First-principles data

When a Zn atom (bonded to 4 O; 2.39 Å from the defect) at interstitial H (charge -1; as a hydroxyl; nearest metals Zn at 2.3 Å, Zn at 2.4 Å, Zn at 2.4 Å, Zn at 2.7 Å and Ga at 2.9 Å) in amorphous gallium-zinc oxide (1:2 Ga:Zn) is calculated with r²SCAN (remark: not checked against measurements; a learned potential made the glass; it may ionize in a larger cell; metals trap two of the electrons, and in HSE06 such forms are almost never as stable as charge +1; includes a lasting rearrangement of the glass; without the cell's charged background, about 0.2 eV higher per unit of positive charge; with the core hole its sign may differ), the Zn 1s binding energy shift in the initial-state approximation, relative to the Zn mean in the pristine film is -0.01 eV and the initial-state ΔBE(Zn 1s) vs. the same atom without the defect is 0.55 eV.

When a Zn atom (bonded to 4 O; 3.56 Å from the defect) at an O vacancy (charge +2; the missing O was bonded to 1 In and 3 Zn; nearest metals Zn at 2.0 Å, Zn at 2.2 Å, Zn at 2.5 Å, In at 2.6 Å and In at 3.3 Å) in amorphous indium-zinc oxide (1:5 In:Zn) is calculated with r²SCAN (remark: not checked against measurements; a learned potential made the glass; without the cell's charged background, about 0.2 eV higher per unit of positive charge; with the core hole its sign may differ), the Zn 1s binding energy shift in the initial-state approximation, relative to the Zn mean in the pristine film is 0.34 eV and the initial-state ΔBE(Zn 1s) vs. the same atom without the defect is 0.13 eV.

We ran r²SCAN on a Zn atom (bonded to 4 O; 3.99 Å from the defect) at interstitial H (charge -1; as H on metal; nearest metals Zn at 1.6 Å, Ga at 2.1 Å, Ga at 2.4 Å, Zn at 3.0 Å and Zn at 3.1 Å) in amorphous gallium-zinc oxide (1:1 Ga:Zn) (remark: not checked against measurements; a learned potential made the glass; usually not the lowest form at this charge; without the cell's charged background, about 0.2 eV higher per unit of positive charge; with the core hole its sign may differ) and found that its Zn 1s binding energy shift in the initial-state approximation, relative to the Zn mean in the pristine film is 0.01 eV and its initial-state ΔBE(Zn 1s) vs. the same atom without the defect is 0.03 eV.

We ran r²SCAN on a Zn atom (bonded to 3 O; to 4 O without the defect; 2.73 Å from the defect) at interstitial H (charge -1; as a hydroxyl; nearest metals Zn at 2.2 Å, Zn at 2.3 Å, Zn at 2.3 Å, Zn at 2.4 Å and Zn at 2.5 Å) in amorphous gallium-zinc oxide (1:5 Ga:Zn) (remark: not checked against measurements; a learned potential made the glass; it may ionize in a larger cell; metals trap two of the electrons, and in HSE06 such forms are almost never as stable as charge +1; without the cell's charged background, about 0.2 eV higher per unit of positive charge; with the core hole its sign may differ) and found that its Zn 1s binding energy shift in the initial-state approximation, relative to the Zn mean in the pristine film is -0.09 eV and its initial-state ΔBE(Zn 1s) vs. the same atom without the defect is 0.05 eV.